Calculated properties

According to HSE06-D3(BJ)//r²SCAN+rVV10, the etch step (*Si)2(*SiF)SnF + HF(g) → (*Si)2SnF2 + *SiHF (HF breaking the Sn-Si dimer bond; Sn in place of the reacting Si atom) on Si(100)-(2×1):F with one F per dimer atom (1.18 nm² cell) (remark: its k-points omit Γ, so the gap may be too wide) has a theoretical E_gap (thin slab, incl. surface states, before reaction) of 1.83 eV, an E_HOMO (slab, before reaction, vs. vacuum) of -7.21 eV, a lowest unoccupied level of the slab relative to the vacuum level before reaction of -5.38 eV, a theoretical transition-state bandgap of the thin slab with surface states of 1.85 eV and a theoretical electronic gap of the thin slab model with surface-bound products, counting surface states of 1.87 eV.
According to HSE06-D3(BJ)//r²SCAN+rVV10, the etch step (*O)3Si(CH3) + H2O(g) → (*O)3Si(OH) + CH4(g) (H2O replacing CH3) on α-cristobalite SiO2(101) with 4.9 Si-CH3 per nm² (1.63 nm² cell) has a theoretical E_gap (thin slab, incl. surface states, before reaction) of 7.36 eV, an E_HOMO (slab, before reaction, vs. vacuum) of -8.14 eV, a lowest unoccupied level of the slab relative to the vacuum level before reaction of -0.78 eV, a theoretical transition-state bandgap of the thin slab with surface states of 6.66 eV, a theoretical post-step slab gap (thin slab, incl. surface states, free of gaseous products) of 7.32 eV and a vacuum-referenced energy of the slab's highest occupied state after reaction and desorption of any volatile product of -8.16 eV.
At the HSE06-D3(BJ)//r²SCAN+rVV10 level, the etch step (*N)2ZrF2 + HCl(g) → (*N)ZrClF2 + *NH (HCl breaking the Zr-N back bond; once the site has reacted with 1 HF; Zr in place of the reacting Si atom; the site also has a dative bond to *NH; the site also has a dative bond to *NH2) on NH2/NH-terminated β-Si3N4(0001) (6.0 NH2/nm², 6.0 NH/nm²) (1.50 nm² cell) shows a theoretical E_gap (thin slab, incl. surface states, before reaction) of 4.49 eV, an E_HOMO (slab, before reaction, vs. vacuum) of -5.35 eV and a lowest unoccupied level of the slab relative to the vacuum level before reaction of -0.86 eV.